* Ti2Rh (space group I4/mmm): SevenNet-0 (machine-learned potential) E_f -0.67 eV per atom
* ZrNi2Sb (space group Fm-3m, no. 225): SevenNet-0 (machine-learned potential) E_f -0.42 eV per atom
* Rh7Sn3 (space group C2/m, no. 12): WC (remark: doubtful: it includes the strain energy of another functional's geometry) E_f -0.27 eV per atom
* Mg5Lu (space group P4/mmm, no. 123): WC E_f -0.01 eV per atom
* Ba2Au4Zn3Ga (space group P-4m2, no. 115): SCAN (remark: doubtful: it includes the strain energy of another functional's geometry) E_f -0.64 eV per atom
* Nb3FeCu (space group Fmmm, no. 69): DFT-PBEsol E_f 0.13 eV per atom
* AlTiTaO6 (space group P4_2nm, no. 102): DFT-PBEsol E_f -3.03 eV per atom
* LaPt2Ga2 (space group P4/nmm, no. 129): PET-OMat-S (machine-learned potential) E_f -0.98 eV per atom